Simulation summary

formula  functional  remark  ΔH_mix from the Fm-3m end members Fe and Ni [meV/atom]
awaruite (FeNi3)  DFT-PBEsol  doubtful: the cell and its end members may not have kept one structure  -111.2
L10 FeNi  DFT-PBEsol  doubtful: the cell and its end members may not have kept one structure  -84.43
L12 Fe3Ni  DFT (LDA)  doubtful: it includes the strain energy of another functional's geometry  132.2